DFT results

Q: What does DFT (LDA) give for Si3GeN4O2 (space group P1) (remark: doubtful: it includes the strain energy of another functional's geometry)?
A: The energy of mixing from Ge2N2O and Si2N2O in the Cmc21 structure is -0.051 meV/atom.

Q: What does DFT-PBEsol give for SiGeN2O (space group Cc)?
A: The energy of mixing from Ge2N2O and Si2N2O in the Cmc21 structure is 1.234 meV/atom.